- TiV(PO4)2 (P1): r2SCAN+U shear modulus G 63.2 GPa, Young modulus 165 GPa, negative ratio of transverse to axial strain 0.31, ρ 3.26 g/cc, B 140 GPa, elastic anisotropy (universal index) 0.10
- As1 Ba6 Bi2 Sb1 (P2$_1$/c): r2SCAN+rVV10 shear modulus G 9.7 GPa, Young modulus 25.7 GPa, negative ratio of transverse to axial strain 0.33, ρ 5.12 g/cc, B 23.9 GPa, elastic anisotropy (universal index) 0.59